DFT results

compound  space group  method  remark  result
KZn8GaAl10S24  P1  HSE06  -  calculated band gap 4.10 eV
Lu12Zr11PO41N (3 1 2) surface  P1, #1  r2SCAN  -  surface energy 0.98 J/m²
La3AsTe3  P213, #198  r2SCAN  -  bulk modulus 55 GPa
W2TeSe3  P-3m1, #164  r2SCAN+rVV10  -  volume 21.9 Å³ per atom
RbPSeS2  Immm, #71  r2SCAN+rVV10  -  net magnetic moment 0.00 μB per atom
PdSbTe  P213  r2SCAN  -  bulk modulus 85 GPa
CsBa6TiRu4O18  P-3m1  r2SCAN+rVV10  -  density 6.04 g/cm³; energy above competing phases 14 meV/atom; cohesive energy 5.58 eV/atom; states at Fermi level 0.12 per eV per atom
GdV3O6  Pnma, #62  r2SCAN  the magnetic order is undecided  largest atomic moment 6.84 μB; magnetisation 0.00 T; lead of parallel spins over the best other order -19 meV per magnetic atom
Ag3TaTe4  P-43m  r2SCAN, harmonic  -  lowest optical phonon at Γ (negative if imaginary) by r2SCAN 36 cm⁻¹; highest phonon at Γ without the LO shift by r2SCAN 199 cm⁻¹; lowest phonon among the waves that double the cell (negative if imaginary) by r2SCAN 17 cm⁻¹; most imaginary phonon (negative, or 0 if there is none) by r2SCAN 0 cm⁻¹; top of the phonon spectrum by r2SCAN 203 cm⁻¹; mean phonon frequency by r2SCAN 109 cm⁻¹
GaSiTe  P-3m1, #164  r2SCAN+D4  -  bulk modulus 33 GPa
BaLaPdGe  Pmmn  r2SCAN+rVV10  -  formation energy -0.77 eV per atom
Y3InN (1 0 0) surface  Pm-3m, #221  r2SCAN  -  surface energy 1.17 J/m²